With r²SCAN+rVV10, we obtain for monoclinic LaBiS₃ (space group P2₁/m) a nearest neighbours (Bi–S) of 2.72 Å and a nearest neighbours (La–S) of 2.86 Å.
With r²SCAN+rVV10, we obtain for orthorhombic Cu₂CdSnTe₂S₂ (space group Fmm2) a nearest neighbours (Cu–S) of 2.32 Å, a nearest neighbours (Sn–S) of 2.49 Å, a nearest neighbours (Cu–Te) of 2.57 Å and a nearest neighbours (Cd–S) of 2.58 Å.
With r²SCAN+rVV10, we obtain for tetragonal CoCrS₂ (space group P4̄m2) a nearest neighbours (Co–S) of 2.26 Å and a nearest neighbours (Cr–S) of 2.26 Å.
Calculations on orthorhombic RbSc₃F₁₀ (space group Pmma) with r2SCAN meta-GGA yield a nearest neighbours (Sc–F) of 2.01 Å and a nearest neighbours (Rb–F) of 2.87 Å.
With r²SCAN+rVV10, we obtain for monoclinic SnTaF₇ (space group P2₁/m) a nearest neighbours (Ta–F) of 1.88 Å and a nearest neighbours (Sn–F) of 2.22 Å.
Calculations on triclinic Ca₂ZrTiGe₂O₁₀ (space group P1̄) with r2SCAN meta-GGA yield a nearest neighbours (Ge–O) of 1.74 Å, a nearest neighbours (Ti–O) of 1.87 Å, a nearest neighbours (Zr–O) of 2.04 Å and a nearest neighbours (Ca–O) of 2.29 Å.
With r2SCAN meta-GGA, we obtain for trigonal Ba₃MgSi₂O₈ (space group P3̄) a nearest neighbours (Si–O) of 1.61 Å, a nearest neighbours (Mg–O) of 2.11 Å and a nearest neighbours (Ba–O) of 2.56 Å.
With r2SCAN meta-GGA, we obtain for tetragonal NaEuCu₂F₈ (space group I422) a nearest neighbours (Cu–F) of 1.89 Å, a nearest neighbours (Eu–F) of 2.33 Å and a nearest neighbours (Na–F) of 2.40 Å.
With r²SCAN+rVV10, we obtain for orthorhombic SrYAgTe₃ (space group Pnma) a nearest neighbours (Ag–Te) of 2.84 Å, a nearest neighbours (Y–Te) of 3.04 Å and a nearest neighbours (Sr–Te) of 3.31 Å.
With r²SCAN+rVV10, we obtain for tetragonal In₂ZrBr₆ (space group P4/mnc) a nearest neighbours (Zr–Br) of 2.62 Å and a nearest neighbours (In–Br) of 3.36 Å.
Calculations on monoclinic Ba₂GeP₂ (space group P2₁/c) with r²SCAN+rVV10 yield a nearest neighbours (Ge–P) of 2.29 Å and a nearest neighbours (Ba–P) of 3.20 Å.
Calculations on trigonal CaZn₇O₈ (space group P3m1) with r2SCAN meta-GGA yield a nearest neighbours (Zn–O) of 1.94 Å and a nearest neighbours (Ca–O) of 2.17 Å.
Calculations on tetragonal NdTe₂ (space group P4/nmm) with r²SCAN+rVV10 yield a nearest neighbours (Te–Te) of 3.18 Å and a nearest neighbours (Nd–Te) of 3.27 Å.
Calculations on trigonal W₂MoTe₂Se₄ (space group P3m1) with r²SCAN+rVV10 yield a nearest neighbours (W–Se) of 2.55 Å and a nearest neighbours (Mo–Te) of 2.69 Å.
Calculations on ZnCoFe4O8 (space group F-43m) with r²SCAN+U yield a nearest neighbours (Co–O) of 1.97 Å, a nearest neighbours (Zn–O) of 1.97 Å and a nearest neighbours (Fe–O) of 2.03 Å.
With r2SCAN meta-GGA, we obtain for monoclinic MgV₂O₆ (space group C2/m) a nearest neighbours (V–O) of 1.63 Å and a nearest neighbours (Mg–O) of 2.03 Å.
Calculations on tetragonal Sr₃FeMoO₇ (space group I4mm) with r²SCAN+U yield a nearest neighbours (Mo–O) of 1.83 Å, a nearest neighbours (Fe–O) of 1.95 Å and a nearest neighbours (Sr–O) of 2.37 Å.
Calculations on rhombohedral Hf₅Al₂C₃ (space group R3̄m) with r2SCAN meta-GGA yield a nearest neighbours (Hf–C) of 2.23 Å and a nearest neighbours (Hf–Al) of 3.00 Å.
Calculations on AgSbF7 (space group Pnma) with r2SCAN meta-GGA yield a nearest neighbours (Sb–F) of 1.86 Å and a nearest neighbours (Ag–F) of 2.02 Å.
Calculations on YScO3 (space group Imma) with r2SCAN meta-GGA yield a nearest neighbours (Sc–O) of 2.06 Å and a nearest neighbours (Y–O) of 2.20 Å.
With r²SCAN+U, we obtain for orthorhombic CuNi₃O₄ (space group Cmmm) a nearest neighbours (Cu–O) of 2.00 Å and a nearest neighbours (Ni–O) of 2.00 Å.
With r2SCAN meta-GGA, we obtain for tetragonal Y₂MgCu₂ (space group P4/mbm) a nearest neighbours (Cu–Cu) of 2.62 Å, a nearest neighbours (Y–Cu) of 2.91 Å and a nearest neighbours (Mg–Cu) of 3.04 Å.
With r²SCAN+U, we obtain for monoclinic Sr₂FeMoO₆ (space group C2/m) a nearest neighbours (Mo–O) of 1.92 Å, a nearest neighbours (Fe–O) of 2.01 Å and a nearest neighbours (Sr–O) of 2.61 Å.
Calculations on Mg5CdS6 (space group C2/m) with r2SCAN meta-GGA yield a nearest neighbours (Mg–S) of 2.56 Å and a nearest neighbours (Cd–S) of 2.68 Å.